According to r2SCAN, CuO (space group F-43m) has a total magnetic moment per atom of 0.47 μB/atom.

At the r2SCAN level, U2NiC2 (space group I4/mmm) shows a total magnetic moment per atom of 0.00 μB/atom.

According to r2SCAN, GeSiS3 (space group P2_1/c) has a total magnetic moment per atom of 0.00 μB/atom.

At the HSEsol level, K7NaCa8Bi8Cl48 (space group P-3) shows a total magnetic moment per atom of 0.00 μB/atom.